First-principles data

[r2SCAN+rVV10] a-SiO2 surface at a coverage of 4.1 OH/nm², band of the rock of CH3 bonded to N (mixed with the antisymmetric N-C stretch of CH3 bonded to N; the 4th highest in wavenumber of 4 such; one mode per cell) at the reacting site before the step O-H* + O-SiMe2(NMe2)* → (O)2SiMe2* + HNMe2 (earlier: SiMe2(NMe2)2 binds at O-H and loses NMe2 as HNMe2), 1.5 nm² cell (remark: one small patch, and a learned potential made the glass): band composition (share of the assigned motion) = 53 %